K5H4Cl in Immm / DFT (PBEsol) / formation energy: -0.56 eV/atom